DFT results

## (100) Pb3SSe2 surface [P21/m], d_slab = 14.8 Å
WC results
remark: doubtful: it includes the strain energy of another functional's geometry
surface energy per unit area: 0.47 J/m2

## (10-10) PTe2Y3 surface [P-3m1], d_slab = 7.1 Å
AM05 results
remark: doubtful: it includes the strain energy of another functional's geometry
surface energy per unit area: 1.18 J/m2

## (10-11) intermetallic Ti2Ni2Zn3 surface [R-3m], d_slab = 10.7 Å
HSE results
remark: doubtful: it includes the strain energy of another functional's geometry
surface energy per unit area: 2.10 J/m2

## (10-11) corundum-type vanadium sesquioxide surface [R-3c], d_slab = 6.0 Å
r²SCAN results
surface energy per unit area: 1.78 J/m2

## YAuSi [Pnma], (001) surface, 11.6 Å film
r²SCAN results
remark: doubtful: it includes the strain energy of another functional's geometry
surface energy per unit area: 1.64 J/m2

## V3CoNi2 [P4/mmm], (110) surface, 7.1 Å film
OFR2 results
remark: doubtful: it includes the strain energy of another functional's geometry
surface energy per unit area: 2.93 J/m2

## PdNiCu4 [P4/mmm], (101) surface, 10.2 Å film
HSE results
remark: doubtful: it includes the strain energy of another functional's geometry
surface energy per unit area: 1.64 J/m2

## Sc2Pt5Zn [Pbam], (100) surface, 5.6 Å film
WC results
remark: doubtful: it includes the strain energy of another functional's geometry
surface energy per unit area: 2.28 J/m2

## titanium telluride Ti5Te [Cmmm], (100)-oriented surface, d_slab = 8.1 Å
HSE results
remark: doubtful: it includes the strain energy of another functional's geometry
surface energy per unit area: 1.61 J/m2

## (110) C3O2Zr6 surface [C2/m], d_slab = 14.1 Å
MACE-MPA-0 (machine-learned potential) results
surface energy per unit area: 2.11 J/m2

## CaWO4 [P2/c], (010) surface, 17.3 Å film
rev-vdW-DF2 results
remark: doubtful: it includes the strain energy of another functional's geometry
surface energy per unit area: 0.56 J/m2

## In3NP2 [Cmc21], (110) surface, 7.7 Å film
vdW-DF-C09 results
remark: doubtful: it includes the strain energy of another functional's geometry
surface energy per unit area: 0.78 J/m2